Simulation summary

Fe11Si5 (Pm-3m) by r2SCAN meta-GGA => bulk modulus B 230 GPa
MnFeSi2 (Fm-3m) by r2SCAN meta-GGA => bulk modulus B 262 GPa
Heusler Ni2TaAl by GGA-PBEsol => bulk modulus B 211 GPa
Ca2Ru3O8 (C2/m) by r2SCAN meta-GGA => bulk modulus B 136 GPa